DFT results

Calculations on the dissociation of adsorbed Mo(NH₃)F₂ into adsorbed Mo(NH₂)F₂ and H on Mo/N-terminated β-Mo₂N(001) with rev-vdW-DF2 yield a N-H distance in the transition state (breaking bond) of 1.33 Å, a magnitude of the transition state's imaginary frequency (rigid slab) of 1177 cm-1, a net Bader charge on the adsorbate in the transition state of -0.54 e and a zero-point correction to the forward barrier of -0.16 eV.
Calculations on the substitution step from [VO₂(OH)₂]⁻ to [VO₂F(OH)]⁻ in water (HF consumed, H₂O released) with PBE0-D3(BJ)/SMD//B3LYP-D4 with no outer waters (remark: not checked against measurements, and ωB97M-V/SMD's mean absolute error on binding constants is 8.1 log units) yield a log10 of the equilibrium constant at 25 °C of 7.8.